{"formula": "Fr4K2ICl5", "sg": "P-3m1", "case": "at 6 GPa", "xc": "r²SCAN", "direction-averaged hole mass mh (harmonic mean) [m_0]": 1.044}
{"formula": "triclinic C7H10Se5", "sg": "P1, #1", "xc": "LDA", "direction-averaged hole mass mh (harmonic mean) [m_0]": 2.006}
{"formula": "trigonal BiSb5Te9", "sg": "P3m1, #156", "xc": "r²SCAN+D3(BJ)", "direction-averaged hole mass mh (harmonic mean) [m_0]": 0.091, "GH [GPa]": 20.22, "isotropic Young's modulus in the Voigt–Reuss–Hill (VRH) scheme [GPa]": 49.72, "c11 [GPa]": 75.81, "c12 [GPa]": 18.71}
{"formula": "monoclinic C6H11F6N2P", "sg": "P2_1/c, #14", "xc": "TASK", "remark": "doubtful", "direction-averaged hole mass mh (harmonic mean) [m_0]": 8.463}
{"formula": "triclinic C9H5N", "sg": "P-1, #2", "xc": "r²SCAN+D3(BJ)", "direction-averaged hole mass mh (harmonic mean) [m_0]": 3.131}
{"formula": "monoclinic C18H15NO2", "sg": "P2_1, #4", "xc": "optB88-vdW", "direction-averaged hole mass mh (harmonic mean) [m_0]": 5.230}
{"formula": "orthorhombic Ti3WN6", "sg": "Cmc2_1, #36", "xc": "r²SCAN", "direction-averaged hole mass mh (harmonic mean) [m_0]": 1.300}
{"formula": "triclinic Ge3H10Cl2N2O4", "sg": "P-1, #2", "xc": "r²SCAN+D3(BJ)", "remark": "doubtful", "direction-averaged hole mass mh (harmonic mean) [m_0]": 5.775}
{"formula": "Ba2Ca2SbBiS", "sg": "I4mm", "xc": "GGA-PBEsol", "remark": "doubtful", "direction-averaged hole mass mh (harmonic mean) [m_0]": 0.187}
{"formula": "tetragonal Mg2SnSe4", "sg": "I-42m, #121", "xc": "GGA-PBEsol", "direction-averaged hole mass mh (harmonic mean) [m_0]": 0.526, "GH [GPa]": 10.83, "isotropic Young's modulus in the Voigt–Reuss–Hill (VRH) scheme [GPa]": 28.31, "c11 [GPa]": 32.59, "c12 [GPa]": 15.09}
{"formula": "La6WO12", "sg": "R-3", "xc": "GGA-PBEsol", "remark": "doubtful", "direction-averaged hole mass mh (harmonic mean) [m_0]": 2.768}
{"formula": "orthorhombic Pb2ZrSnO6", "sg": "Pmm2, #25", "case": "under biaxial strain of +2% in the (001) plane", "xc": "WC", "remark": "doubtful", "direction-averaged hole mass mh (harmonic mean) [m_0]": 1.746}